{"formula": "IrPd7", "sg": "Fm-3m", "case": "neutral Ir vacancy defect (Vac_Ir), 32-atom cell, Ir-rich", "xc": "HSE06", "remark": "doubtful: it includes the strain energy of another functional's geometry", "formation energy [eV]": 1.10}
{"formula": "ordered Cd0.5Zn0.5Se", "sg": "Pmn2_1", "xc": "r2SCAN", "shear modulus (Hill average) [GPa]": 21.57, "Young's modulus (Hill average) [GPa]": 57.57, "Poisson's ratio (Hill average)": 0.334, "longitudinal speed of sound in a polycrystal [km/s]": 3.979, "transverse speed of sound in a polycrystal [km/s]": 1.986, "elastic Debye temperature [K]": 225.4}
{"formula": "Mo3Ir", "sg": "Pm-3n", "xc": "HSE06", "density of states within about 0.4 eV of the Fermi level [states/eV per atom]": 0.841}
{"formula": "L21 NbCo2Al", "xc": "optPBE-vdW", "remark": "doubtful: the average over energy may be far from the value at the Fermi level itself, and can even change the other way", "spin polarisation near the Fermi level [%]": 21.31}
{"formula": "Sr3PtPd8", "sg": "C2/m", "case": "neutral Pt-on-Pd antisite (Pt_Pd) (6-fold site), 36-atom cell, from the pure elements", "xc": "HSE06", "remark": "doubtful: it includes the strain energy of another functional's geometry", "formation energy [eV]": 0.07}
{"formula": "Cs2AgAuCl5F", "sg": "Fmm2", "xc": "HSE06", "volume [Å³ per atom]": 30.5}
{"formula": "Fe8Al", "sg": "I4/mmm", "case": "neutral Al-on-Fe antisite (Al_Fe) (next to 2 Al and 12 Fe), 27-atom cell, Al-rich", "xc": "HSE06", "remark": "doubtful: it includes the strain energy of another functional's geometry", "formation energy [eV]": -0.37}
{"formula": "Hf2FeIr2CuGa2", "sg": "P-4m2", "case": "neutral Ga-on-Cu antisite (Ga_Cu), 32-atom cell", "xc": "r2SCAN+rVV10", "density of states within about 0.4 eV of the Fermi level [states/eV per atom]": 0.505, "spin polarisation near the Fermi level [%]": 2.84, "net spin moment of the cell [μB]": 4.989, "largest spin moment on one atom [μB]": 1.734}